DFT results

Q: What does DFT-PBEsol give for BNbO4 [F-43m] (-1% biaxial strain in the (001) plane)?
A: The energy difference ΔE with respect to the unstrained lattice is 1.336 meV per atom and the half-trace of the in-plane stress tensor (compression negative) is -1.172 GPa.

Q: What does DFT-PBEsol give for Ga$_5$PAsSb$_3$ [R3m] (under biaxial strain of +1.6% in the (10$\bar{1}$0) plane, other dimensions fixed)?
A: The energy difference ΔE with respect to the unstrained lattice is 5.528 meV per atom and the half-trace of the in-plane stress tensor (compression negative) is 2.094 GPa.

Q: What does DFT-HSE06 give for Si$_2$CSn [Fmm2] (-1.5% (010) biaxial strain)?
A: The energy difference ΔE with respect to the unstrained lattice is 6.831 meV per atom and the half-trace of the in-plane stress tensor (compression negative) is -3.939 GPa.

Q: What does DFT-PBEsol give for Cd4HgTe5 [R3m] (+3% shear strain between [11-20] and [0001])?
A: The energy difference ΔE with respect to the unstrained lattice is 1.174 meV per atom and the shearing stress (τ) is 0.366 GPa.

Task: estimate the DFT-PBEsol result for TiMnRhGe [F$\bar{4}$3m] (-0.8% (001) biaxial strain).
Answer: energy difference ΔE with respect to the unstrained lattice 2.340 meV per atom and half-trace of the in-plane stress tensor (compression negative) -3.288 GPa

Task: estimate the r2SCAN+D3(BJ) result for InSbSeTe2 [C2/m] (+3% uniaxial strain along [010]).
Answer: energy difference ΔE with respect to the unstrained lattice 4.580 meV per atom and σ (uniaxial, tension positive) 1.588 GPa

Task: estimate the DFT-r2SCAN result for MgHgSn$_2$P$_4$ [I$\bar{4}$] (+1.6% [001] uniaxial strain, lateral dimensions fixed).
Answer: energy difference ΔE with respect to the unstrained lattice 1.785 meV per atom and σ (uniaxial, tension positive) 1.405 GPa

Q: What does PET-OMAD-S (machine-learned potential) give for AgCd$_2$AlTe$_4$ [I$\bar{4}$2m] (-1.5% (001) biaxial strain)?
A: The energy difference ΔE with respect to the unstrained lattice is 2.110 meV per atom and the half-trace of the in-plane stress tensor (compression negative) is -0.711 GPa.